Computed values

## SrCaCuGe2Si (Fmmm), point defect Na_Ca, 1 in every 4 substituted
AM05 results
DOS within ~0.4 eV of EF: 0.280 states/eV per atom

## CoRh15Al16 (Fm-3m)
DFT-LDA results
DOS within ~0.4 eV of EF: 0.355 states/eV per atom

## GaAl5N3As3 (P1), point defect V_N^× (site 1 of 3), 24-atom supercell
SCAN+rVV10 results
DOS within ~0.4 eV of EF: 0.125 states/eV per atom

## Mo3ReS6Se2 (Pmm2)
SOGGA results
remark: doubtful: a reported test of magnetic order or of stability may not show what is said of it
DOS within ~0.4 eV of EF: 0.296 states/eV per atom

## PtCuAl6 (Pmmm), point defect V_Cu^×, 32-atom supercell
MS2 results
DOS within ~0.4 eV of EF: 0.384 states/eV per atom

## Ti5V3C4 (Cm), point defect v_C^× (site 4 of 4), 36-atom supercell
r²SCAN results
DOS within ~0.4 eV of EF: 0.741 states/eV per atom

## HfNi2ZnAl4 (I4/mmm), point defect Ta_Hf, 1 in every 4 substituted
optB88-vdW results
DOS within ~0.4 eV of EF: 0.361 states/eV per atom

## rhombohedral Ni3C
MS-B86bl results
DOS within ~0.4 eV of EF: 0.615 states/eV per atom

## Ni2Ge (P63/mmc), point defect Mo_Ge, doped with 8.33% molybdenum
r²SCAN+rVV10 results
DOS within ~0.4 eV of EF: 0.580 states/eV per atom

## Mo12NiPtGa2 (Fm-3)
BEEF-vdW results
DOS within ~0.4 eV of EF: 0.775 states/eV per atom
formation energy referenced to the Pm-3 phases of Mo6PtGa and Mo6NiGa: -0.959 meV/atom

## Sn4Si3C (Cm)
SG4 results
DOS within ~0.4 eV of EF: 0.151 states/eV per atom

## BaNb4O6 (Cmmm)
HISS results
DOS within ~0.4 eV of EF: 0.135 states/eV per atom

## Pt5PdZn2 (Pbam), point defect V_Pt^× (site 2 of 3), 32-atom supercell
v2-sregTM results
DOS within ~0.4 eV of EF: 0.787 states/eV per atom

## NiSi (Pmmn)
r²SCAN+rVV10 results
DOS within ~0.4 eV of EF: 0.260 states/eV per atom

## HfCoIn5 (P4/mmm), point defect Al_In (12-fold site), 1 in every 20 substituted
rMS-RPBEl results
DOS within ~0.4 eV of EF: 0.473 states/eV per atom

## Au6Zn8Sn (R-3), neutral N interstitial, 30-atom cell
GGA-PBEsol results
DOS within ~0.4 eV of EF: 0.271 states/eV per atom